DFT results

We ran HSE06 on Pt$_5$Mn in Cmmm, No. 65 and found that its lowest optical phonon frequency at Γ (imaginary shown as negative) is 98.38 cm⁻¹.
We ran TM on TiBaAs$_2$ in P6$_3$/mmc, No. 194 (under biaxial strain of +3.6% in the (0001) plane) and found that its V/N is 25 A^3/atom.
When GaZr$_2$N in P6$_3$/mmc, No. 194 is calculated with PBEsol, the DOS within ~0.2 eV of E$_F$ is 0.325 states/eV per atom, the Hill shear modulus is 96.51 GPa, the modulus of elasticity (Hill average) is 240.5 GPa, the second-order elastic constant C$_{11}$ is 280.3 GPa, the second-order elastic constant C$_{12}$ is 93.39 GPa and the second-order elastic constant C$_{13}$ is 104.8 GPa.
We ran HSE06 on BVO$_4$ in I$\bar{4}$, No. 82 and found that its lowest optical phonon frequency at Γ (imaginary shown as negative) is 91.84 cm⁻¹.